Calculated properties

Si(111), with one H on each top Si atom, etch step (*Si)SiHCl2 + HCl(g) → *SiH + SiHCl3(g) (HCl breaking the last Si-Si back bond), 1.15 nm² cell; r²SCAN+rVV10; change in the cell's outward dipole (at the transition state, from the surface before the step) -0.28 e Å; Hirshfeld charge of the reacting Cl atom (at the transition state) -0.20 e; Hirshfeld charge of the reacting H atom (at the transition state) -0.02 e; change in the cell's outward dipole (after the step, with any gaseous product gone, from the surface before the step) 0.16 e Å
α-cristobalite SiO2(101) surface with 4.9 single silanols/nm², etch step (*CH2)(*O)2SiF + H2O(g) → (*CH2)(*O)SiF(OH) + *OH (H2O breaking the Si-O back bond; CH2 in place of one of the site's O neighbours), periodic slab with a lateral area of 1.63 nm²; r²SCAN+rVV10; change in the cell's outward dipole (with the products adsorbed, from the surface before the step) 0.24 e Å
Si0.5Ge0.5(100)-(2×1), with one H on each dimer atom, etch step (*Ge)(*GeH)(*Si)SiF + HF(g) + H2O(g) → (*Ge)(*GeH)SiF2 + *SiH + H2O(g) (HF breaking the Si-Si back bond, with H2O as the proton's relay), at the Si that starts bonded to F at 1.61, Si at 2.36, Ge at 2.40 and Ge at 2.46 Å, whose 2.36 Å bond breaks, 1.22 nm² cell; r²SCAN+rVV10 (remark: one random arrangement of the alloy); change in the cell's outward dipole (after the step, with any gaseous product gone, from the surface before the step) -0.09 e Å
AlN(10-10) with each surface Al terminated by one F and each surface N by one H, etch step *AlF + *N + HF(g) + H2O(g) → *AlF-F + *N-H + H2O(g) (HF splitting its H-F bond over AlF and N, with H2O as the proton's relay), periodic slab with a lateral area of 0.93 nm²; r²SCAN+rVV10; change in the cell's outward dipole (after the step, with any gaseous product gone, from the surface before the step) -0.08 e Å